* L12 Fe$_{3}$Ga, Cd dopant on a Ga site, 1 in every 8 substituted: r²SCAN lattice constant a 3.661 Å, mean distance from the doped site to its 12 nearest neighbours 2.644 Å, change in volume per atom 1.698 %
* PtPb$_{2}$ in I4/mcm, (100) surface plane, 13.9 Å thin film: LDA (VWN) density of states within about 0.2 eV of the Fermi level 0.497 states/eV per atom
* K2PtH4 in P42/mnm, (100) surface, 11.1 Å film: TM ionization energy 4.70 eV
* TaPt in Pmma: SevenNet-0 (machine-learned potential) lowest optical phonon at the zone centre (negative if imaginary) 33.82 cm⁻¹
* Ca3SnSe4 in Pm-3m: r²SCAN shear modulus (Hill average) 32.67 GPa, Young's modulus (Hill average) 81.23 GPa, Poisson's ratio (Hill average) 0.243, longitudinal speed of sound in a polycrystal 4.710 km/s, transverse speed of sound in a polycrystal 2.744 km/s, elastic Debye temperature 303.8 K
* GaAl2PSb2 in Imm2: HSE computed band gap 1.11 eV
* RuCo$_{2}$Cu$_{4}$Au$_{2}$ in Immm: GGA-PBEsol volume 12.8 Å³ per atom
* Sc$_{5}$CN$_{4}$ in I4/m, (001) surface plane, 4.5 Å thin film: PET-OMAD-S (machine-learned potential) surface energy 1.38 J/m²
* Cd$_{2}$HgS$_{2}$Se in Imm2, (010) surface plane, 6.3 Å thin film: rev-vdW-DF2 electron affinity 4.51 eV
* Mg$_{2}$AgGaSe$_{4}$ in I$\bar{4}$2m, (100) surface plane, 6.0 Å thin film: HISS ionization energy 6.71 eV
* β-Ti3Au in Pm-3n, Cr substituting for Au, 1 in 8: DFT-LDA density of states within about 0.4 eV of the Fermi level 1.268 states/eV per atom
* Cs$_{2}$ScAgF$_{6}$ in Fm$\bar{3}$m: GGA-PBEsol density 4.989 g/cm³, mean distance to the nearest neighbour 2.291 Å, lattice constant a 8.918 Å, mean distance from Cs to its 12 nearest neighbours 3.160 Å